Computed values

crystal  case  method  N–N distance at the transition state (breaking bond) [Å]  magnitude of the imaginary vibrational wavenumber at the saddle point, slab kept rigid [cm^-1]  net QTAIM charge on the adsorbate in the transition state [e]  zero-point energy contribution to the forward activation barrier [eV]
dissociation of adsorbed N₂H₄ into 2 adsorbed NH₂ on Rh(111) with 9.9 preadsorbed CO per nm²  lateral cell area: 1.01 nm²  rev-vdW-DF2  2.44  252  -0.09  -0.18